DFT results

InAlO3 in R3c, +4.5% biaxial strain in the (0001) plane
functional: SevenNet-l3i5 (machine-learned potential)
volume: 11.2 Å³ per atom

tin selenide, atomically thin sheet, strained +1% along both in-plane axes
functional: GGA-PBEsol
remark: doubtful: the k-points may have missed a band edge, or a crossing of bands
ionization energy: 4.35 eV